crystal; system; theory; remark; result
clean Cu(100); ordered monolayer of the phosphonic acid C6H7O3P (R-PO(OH)2 → RPO3H* + ½ H2, R = phenyl), coverage 5.26 molecules nm⁻², 2 per surface cell; optB88-vdW on rev-vdW-DF2 geometries; "not checked against measurements; a proton has passed between the heads, so the equation gives their average form"; per-molecule reaction energy ΔEr (from the uncoated surface and gaseous reactant, ΔEr < 0 favorable) -1.96 eV
clean Mo(110); ordered monolayer of the phosphonic acid C18H39O3P (R-PO(OH)2 → RPO3* + H2, R = octadecyl), coverage 4.09 molecules nm⁻², 2 per surface cell; r2SCAN+rVV10 on rev-vdW-DF2 geometries; not checked against measurements; "per-molecule reaction energy ΔEr (from the uncoated surface and gaseous reactant, ΔEr < 0 favorable) -4.89 eV; substrate work function before coating 4.77 eV"
bare monoclinic HfO2(001); ordered monolayer of the phosphonic acid C6H7O3P (R-PO(OH)2 → RPO3H* + H*, R = phenyl, H* on a surface anion), 3.79 molecules per nm², 2 per cell; rev-vdW-DF2; "not checked against measurements; includes a rearrangement of the surface"; "per-molecule reaction energy ΔEr (from the uncoated surface and gaseous reactant, ΔEr < 0 favorable) -3.67 eV; area-normalised energy of reaction between the uncoated substrate and the vapour (negative when exothermic) -13.9 eV/nm²"
pristine (101) face of TiO2 in the anatase structure; ordered monolayer of the sulfonic acid C8H18O3S (R-SO3H → RSO3* + H*, R = octyl, H* on a surface anion), coverage 2.58 molecules nm⁻², 1 per surface cell; rev-vdW-DF2; not checked against measurements; "per-molecule reaction energy ΔEr (from the uncoated surface and gaseous reactant, ΔEr < 0 favorable) -2.40 eV; area-normalised energy of reaction between the uncoated substrate and the vapour (negative when exothermic) -6.2 eV/nm²"